Calculated properties

| Formula | Case | Theory | Remark | 298 K enthalpy referenced to the isolated reactants [kJ/mol] |
|---|---|---|---|---|
| intermediate of the gas-phase ligand exchange Mo(N(CH3)2)4 + BH3 → MoH(N(CH3)2)3 + BH2N(CH3)2 | singlet, with both the old and the new bonds | PBE0-D3(BJ)//ωB97X-D3(BJ) (ωB97X-V for some structures) | not checked against measurements | -195.3 |
| the reactant complex of the gas-phase ligand exchange TiCpCl3 + AlH3 → TiHCpCl2 + AlH2Cl | singlet | PBE0-D3(BJ)//ωB97X-D3(BJ) | not checked against measurements | -52.4 |
| reactant complex (RC) for Al(CH3)3 + Si(O)(OSiH3)2 → Al(OSi(CH3)(OSiH3)2)(CH3)2 (gas phase) | singlet; second reactant: a molecular model of a silanone, which is an Si=O; surface modeled: silica | ωB97M-V//ωB97X-D3(BJ) | not checked against measurements | -27.9 |
| the reactant complex of the gas-phase reaction Hf(CH3O)3Cp + SiH3NHSiH3 → Hf(N(SiH3)2)(CH3O)3 + CpH | singlet; second reactant: a molecular model of an imide bridge; surface modeled: silicon nitride | r²SCAN-D4//ωB97X-D3(BJ) | not checked against measurements | -25.3 |
| intermediate of the gas-phase ligand exchange TiBr4 + Al(N(CH3)2)3 → Ti(N(CH3)2)Br3 + Al(N(CH3)2)2Br | singlet, with both the old and the new bonds | r²SCAN-D4//ωB97X-D3(BJ) | not checked against measurements | -104.3 |
| reactant complex of the gas-phase reaction CoCp(CO) + cyclo[NHSiH2NHSiH2] → CoH(cyclo[NSiH2NHSiH2])Cp(CO) | triplet; second reactant: a molecular model of a silazane ring of two Si; surface modeled: silicon nitride | PBE0-D3(BJ)//ωB97X-D3(BJ) | not checked against measurements; a structure keeps a stray imaginary mode | -47.3 |
| gas-phase CuCl···Zn(C2H5)2 adduct formed prior to ligand exchange to Cu(C2H5) and Zn(C2H5)Cl | singlet | ωB97M-V//ωB97X-D3(BJ) | not checked against measurements | -126.0 |
| product complex of the gas-phase silylation Mo(CH2CHCH2)Cp(CO)2 + Si2H6 → Mo(SiH3)Cp(CO)2 + SiH3CH2CHCH2 | singlet | ωB97M-V//ωB97X-D3(BJ) | not checked against measurements | -44.7 |
| pre-reaction complex of the gas-phase reaction CH3CH2OH + SiCl(OSiH3)3 → HCl + Si(OSiH3)3(OCH2CH3) | singlet; second reactant: a molecular model of a chloride; surface modeled: silica | ωB97M-V//ωB97X-D3(BJ) | not checked against measurements | -30.5 |
| the reactant complex of the gas-phase reaction Al(CH3CH(CH3)O)(CH3)2 + SiH3OSiOSiH3 → Al(Si(CH3)(OSiH3)2)(CH3CH(CH3)O)(CH3) | singlet; second reactant: a molecular model of a twofold Si, which is a silylene; surface modeled: silica | ωB97M-V//ωB97X-D3(BJ) | not checked against measurements | -88.5 |
| intermediate complex in the gas-phase protolytic reaction between TiI4 and N2H4 forming Ti(NH2NH)I3 and HI | singlet, whose only reacting bonds are the old H-N and the new Ti-N | PBE0-D3(BJ)//ωB97X-D3(BJ) | not checked against measurements | -34.4 |
| prereactive complex in the gas-phase abstraction reaction of H atoms with Ga(C2H5)3 forming Ga(CH3CH)(C2H5)2 and H2 | doublet | PBE0-D3(BJ)//ωB97X-D3(BJ) | not checked against measurements | -73.7 |
| an intermediate of the gas-phase ligand exchange TaCl5 + AlH3 → TaHCl4 + AlH2Cl | singlet, with both the old and the new bonds | PW6B95-D3(BJ)//ωB97X-D3(BJ) | not checked against measurements | -132.4 |
| product complex for the gas-phase ligand-exchange reaction In(CH3)3 + AlH3 → InH(CH3)2 + AlH2(CH3) | singlet | ωB97M-V//ωB97X-D3(BJ) | not checked against measurements | -139.7 |
| product complex of the gas-phase reaction Al(CH3CH(CH3)O)(CH3)2 + SiCl(OSiH3)3 → Al(CH3)2Cl + Si(OSiH3)3(OCH(CH3)2) | singlet; second reactant: a molecular model of a chloride; surface modeled: silica | ωB97M-V//ωB97X-D3(BJ) | not checked against measurements | -152.7 |
| intermediate of the gas-phase silylation Ir(acac)(CO)2 + SiH2Cl2 → Ir(SiHCl2)(CO)2 + Hacac | singlet, whose only reacting bonds are the old Ir-O and the new Ir-Si; Hacac: acetylacetone (enol), acac: acetylacetonate | r²SCAN-D4//ωB97X-D3(BJ) | not checked against measurements | -50.4 |